Calculated properties

1. magnesium nickel germanide (Mg$_2$NiGe) (P6$_3$/mmc, No. 194): r²SCAN Ni quadrupolar coupling constant C$_Q$ (absolute value) 16.3 MHz, highest NQR transition frequency for Ni 8.15 MHz, electric field gradient (EFG) V$_{zz}$ at germanium nuclei 15.9 ×10²¹ V/m², asymmetry parameter η of the Ge EFG tensor 0.00, Ge quadrupolar coupling constant C$_Q$ (absolute value) 75.3 MHz, highest NQR transition frequency for Ge 12.6 MHz
2. cesium lithium vanadium telluride (Cs$_2$Li$_2$VTe$_4$) (C222, No. 21): r²SCAN+rVV10 V quadrupolar coupling constant C$_Q$ (absolute value) 7.21 MHz, highest NQR transition frequency for V 1.54 MHz, electric field gradient (EFG) V$_{zz}$ at tellurium nuclei -6.72 ×10²¹ V/m², asymmetry parameter η of the Te EFG tensor 0.96